First-principles data

Within r2SCAN ΔSCF on r2SCAN+rVV10 geometries, an N atom (in C6H18N3Si; bonded to 2 C and Si; accepting an H bond from O) of the adsorbed product of the step O-H* + SiH(NMe2)3 → O-Si(NMe2)3* + H2 on α-cristobalite SiO2(101) with 4.9 single silanols per nm² (coverage 0.61 per nm²) (remark: not checked against measurements; the product may have lower forms) is found to have a N 1s BE shift relative to N coordinated to 2 C and one Si in tris(dimethylamino)silane (TDMAS) vapor of 0.58 eV, a ΔBE_initial(N 1s) vs. N bonded to 2 C and Si in SiH(NMe2)3(g) of 1.28 eV and a final-state (screening) part of the N 1s shift (relative to N bonded to 2 C and Si in gaseous SiH(NMe2)3) of -0.70 eV.

A sulfur interstitial (Sᵢ) in NiSi (No. 62) (S_Ni plus the kicked-out Ni atom, p_H₂S = p_H₂ = 1 bar, competing compounds not considered) was studied in PBEsol on rescaled r2SCAN geometries (remark: not checked against measurements), where its common logarithm of the equilibrium S-to-host atom ratio in solid solution at 100 °C equals -48.9, its common logarithm of the equilibrium S-to-host atom ratio in solid solution at 400 °C equals -28.4 and its common logarithm of the equilibrium S-to-host atom ratio in solid solution at 800 °C equals -18.7.

cyclo[CCH2CH2CHCHCH2CH2CH] adsorbed on Ir(111) precovered with 5.0 O per nm² (1.61 nm² cell) was studied in rev-vdW-DF2, where its minimum adsorbate–surface C–Ir distance equals 2.09 angstrom and its maximum C-C bond length within the adsorbate equals 1.56 angstrom.

A Ga atom (bonded to 5 O; 3.25 Å from the defect) at interstitial H (charge -1; as H on metal; nearest metals Zn at 1.6 Å, Zn at 2.0 Å, Zn at 2.6 Å, Ga at 3.1 Å and Ga at 3.2 Å) in InGaZnO₄ (amorphous, low density, 5.53 g/cm³) was studied in HSE06 on r2SCAN geometries (remark: such values missed their lab check; a learned potential made the glass; usually not the lowest form at this charge), where its gallium-71 quadrupolar coupling C_Q equals -15.0 MHz.

An In atom (bonded to 6 O at 2.06 to 2.32 Å) in amorphous indium gallium zinc oxide with an atomic ratio of In:Ga:Zn = 4:2:3 (non-defective cell, melt-quench realization 3) was studied in HSE06 on r2SCAN geometries (remark: such values missed their lab check, which had only other elements; a learned potential made the glass), where its C_Q (e²qQ/h) of ¹¹⁵In equals -313 MHz.

a free-standing (001) film of 2 cation layers cut from tetragonal (P42/nmc) Hf0.5Zr0.5O2 (indexed on a 3.6 × 3.6 × 5.2 Å cell, Hf and Zr in alternate planes, in-plane lattice relaxed, with areas as cut, bare, held to its symmetry) was studied in HSE06 on r2SCAN+rVV10 geometries (remark: not checked against measurements; keeps its phase only while its symmetry is held), where its surface energy σ (mean of both faces) equals 0.59 J m⁻², its ΔE_tot w.r.t. the bulk P21/c phase equals 595.0 meV per cation and its absolute value of the vacuum-level discontinuity across the film equals 0.00 eV.

Within PBE0-D3(BJ)//ωB97X-D3(BJ), the silyl-transfer reaction MoF₆ + Si₂H₆ → Mo(SiH₃)F₅ + SiH₃F in the gas phase (remark: not checked against measurements) is found to have an enthalpy of reaction at 298 K of -33.1 kJ/mol.

Within r2SCAN + Boltzmann transport with a constant mean free path, La3V2N6 (I4/mmm) (r2SCAN structure) (remark: this method missed its lab check; so anisotropic that a polycrystal's value can lie far from the mean) is found to have an ordinary RH (B ∥ a, B → 0, 295 K) of -20.3 ×10⁻¹⁰ m³/C, a RH (ordinary, B → 0, B ∥ c, T = 295 K, negative if electron-like) of -6.22 ×10⁻¹⁰ m³/C and an ordinary Hall coefficient R0 in the weak-field limit at 295 K, averaged over directions (negative for electron-like carriers) of -15.6 ×10⁻¹⁰ m³/C.

Within r2SCAN+rVV10, a full inhibitor layer of butanoic acid (bound by nPrCOOH → C4H7O* + O* + ½ H2) on clean W(110) (1.48 nm² supercell, coverage of 4.0 molecules/nm²) (remark: the first product reacted further) is found to have an average C-W bond length to the surface of 2.29 angstrom, an average O-W bond length to the surface of 2.17 angstrom, a mean Bader charge of the largest adsorbed fragment of a molecule of -1.16 e and a μ_cell(inhibited) − μ_cell(uninhibited), positive for the positive end outward of 0.85 e Å.

An O atom (bonded to 2 In, 1 Ga and 1 Zn; 3.76 Å from the defect) at interstitial H (charge -1; as H on metal; nearest metals Ga at 1.6 Å, In at 2.1 Å, Ga at 2.9 Å, Ga at 3.3 Å and Ga at 3.7 Å) in amorphous indium gallium zinc oxide with an atomic ratio of In:Ga:Zn = 2:1:1 was studied in DFT (r2SCAN) (remark: not checked against measurements; a learned potential made the glass; usually not the lowest form at this charge; includes a lasting rearrangement of the glass; without the cell's charged background, about 0.2 eV higher per unit of positive charge; with the core hole its sign may differ), where its initial-state O 1s core-level shift (CLS) from the mean O binding energy in the defect-free film equals -0.07 eV and its initial-state O 1s core-level binding energy shift relative to the same atom in the defect-free structure equals -0.16 eV.

Within a collision-limit estimate on ωB97M-V//PBE0-D3(BJ), the gas-phase reaction InH2(SH) → InH2 + SH (remark: not checked against measurements) is found to have an upper-limit estimate of log10(k∞ / s⁻¹) at T = 200 °C of -19.6, an upper-limit estimate of log10(k∞ / s⁻¹) at T = 300 °C of -13.2 and an upper-limit estimate of log10(k∞ / s⁻¹) at T = 400 °C of -8.8.

the reaction Mo(N(CH3)2)* + O* → Mo(CH3NCH2)* + OH* on Mo(321) was studied in harmonic transition-state theory on RPBE//rev-vdW-DF2, where its common logarithm of the rate constant of the forward reaction in s⁻¹ per site, at 200 °C and unit coverages equals -2.0, its common logarithm of the rate constant of the forward reaction in s⁻¹ per site, at 300 °C and unit coverages equals 0.5, its common logarithm of the rate constant of the forward reaction in s⁻¹ per site, at 400 °C and unit coverages equals 2.2 and its log₁₀(k_−1/s⁻¹), reverse step, per site with θ = 1 for each reacting adsorbate, T = 300 °C equals 0.4.

CH₃Cl_ad → CH₃_ad + Cl_ad on the (010) facet of ScSi terminated by both Sc and Si (axis lengths c < a < b) was studied in rev-vdW-DF2 (remark: this method missed its lab check), where its energy of the activated complex relative to the reactant in the gas phase equals -0.51 eV.

Within r2SCAN+rVV10, B-Y codoped zincblende AlN with 16.7% and 16.7% of the cations replaced, respectively (σ = 0, single SQS configuration, Al₃₂B₈Y₈N₄₈) (remark: not checked against measurements) is found to have a lattice constant a of 4.420 angstrom.

Within a collision-limit estimate on CCSD(T)//PBE0-D3(BJ), the gas-phase reaction AlMe2(NHMe) → AlMe2 + NHMe (remark: not checked against measurements) is found to have an upper-limit estimate of log10(k∞ / s⁻¹) at T = 200 °C of -28.5, an upper-limit estimate of log10(k∞ / s⁻¹) at T = 300 °C of -20.3 and an upper-limit estimate of log10(k∞ / s⁻¹) at T = 400 °C of -14.5.

Within RPBE//rev-vdW-DF2, the Langmuir–Hinshelwood step ZnCl(a) + H(a) → Zn(a) + HCl(a) on the (0001) face of Ru (remark: the top lies below the separated reactants or products) is found to have a ΔE‡ from the separately adsorbed reactants of 1.54 eV.